DFT results

When SrZnSn [P6_3/mmc] is calculated with DFT (LDA), the electronic DOS in a window of about ±0.2 eV centered on the Fermi energy is 0.294 states/eV per atom.